Simulation summary

Formula & System & Theory & Remark & Shortest Hf–O bond length [angstrom] & Largest bonded Hf–O distance [angstrom] & r(Hf_surf–N_ads) [angstrom] \\
\hline
surface-hydroxylated m-HfO2(-111) (2.3 OH_t and 2.3 OH_br per nm²) & surface Hf atom (bonded to 6 O, and to N of the adsorbate; 1.9 Å below the adsorbate-free surface's top heavy atom) beside the adsorbed product of the step OH* + aniline → NHPh* + H2O, θ = 0.76 nm⁻² & r²SCAN+rVV10 & the product may have lower forms & 2.07 & 2.32 & 2.14 \\